Simulation summary

formula; symmetry; case; method; result; experiment
LaMn2Sb2; P-3m1; -; MACE-MPA-0 (machine-learned potential); wavenumber of the lowest-lying optical phonon at the Brillouin zone centre (negative if imaginary) 60.48 cm⁻¹; -
chalcopyrite CdSnAs2; -; -; SG4; wavenumber of the lowest-lying optical phonon at the Brillouin zone centre (negative if imaginary) 34.52 cm⁻¹; -
wurtzite InSb; P6_3mc; -; PET-OMAD-S (machine-learned potential); "wavenumber of the lowest-lying optical phonon at the Brillouin zone centre (negative if imaginary) 32.89 cm⁻¹; average κ_L at 300 K 9.253 W/(m K); κ_ph(300 K) perpendicular to the c axis 8.700 W/(m K); κ_L along the c axis at 300 K 10.36 W/(m K); average lattice thermal conductivity of the isotopically pure crystal at 300 K 9.292 W/(m K)"; "InSb (F-43m): thermal conductivity 18 W/(m K) (1e+17 carriers per cm³, 273 K, n-type); InSb (cubic, F-43m): thermal conductivity 0.17 W/(cm K) (300 K); InSb (zincblende, F-43m): thermal conductivity 18 W/(m K) (298 K)"
LaRh2GaGe; I4mm; -; DFT-PBEsol; "wavenumber of the lowest-lying optical phonon at the Brillouin zone centre (negative if imaginary) 109.7 cm⁻¹; phonon-limited basal-plane resistivity at 300 K 41.31 μΩ·cm; phonon-limited resistivity along the c axis at 300 K 12.46 μΩ·cm; EPC constant λ 0.401; 300 K electron mean free path 7.099 nm"; -
MnGaGe; P4/nmm; -1.2% biaxial strain in the (100) plane; DFT-PBEsol; wavenumber of the lowest-lying optical phonon at the Brillouin zone centre (negative if imaginary) 95.14 cm⁻¹; -
Sc2S; P4/nmm; -; vdW-DF2; wavenumber of the lowest-lying optical phonon at the Brillouin zone centre (negative if imaginary) 104.6 cm⁻¹; -
WNi4; I4/m; -; PET-OMAD-S (machine-learned potential); wavenumber of the lowest-lying optical phonon at the Brillouin zone centre (negative if imaginary) 173.2 cm⁻¹; -
D022 TaAl3; -; +1% biaxial strain in the (001) plane; HISS+SOC; wavenumber of the lowest-lying optical phonon at the Brillouin zone centre (negative if imaginary) 168.8 cm⁻¹; -
K2CdSiS4; I-42m; -; DFT-PBEsol; "wavenumber of the lowest-lying optical phonon at the Brillouin zone centre (negative if imaginary) 75.57 cm⁻¹; average high-frequency dielectric constant 4.622; orientationally averaged refractive index in the long-wavelength limit 2.150; signed birefringence (n_ε − n_ω) 0.277"; -
Cr2Co; Fd-3m; -1% biaxial strain in the (111) plane; MEAM (force field); wavenumber of the lowest-lying optical phonon at the Brillouin zone centre (negative if imaginary) 389.0 cm⁻¹; -
GaB2P2Sb; P3m1; at 5 GPa; DFT (r2SCAN); wavenumber of the lowest-lying optical phonon at the Brillouin zone centre (negative if imaginary) 88.14 cm⁻¹; -
CsAsN2; Fd-3m; -; PET-OMat-S (machine-learned potential); wavenumber of the lowest-lying optical phonon at the Brillouin zone centre (negative if imaginary) -181.6 cm⁻¹; -